hexagonal Ca₂Pd₆Zn₉ (P6/mmm) by r2SCAN => reflectance at a wavelength of 450 nm 53 %, reflectance at a wavelength of 550 nm 63 %, reflectance at a wavelength of 633 nm 68 %, reflectance at a wavelength of 650 nm 69 %
orthorhombic CuHfZrS₄ (Imma) by HSE06 => computed bandgap energy 0.00 eV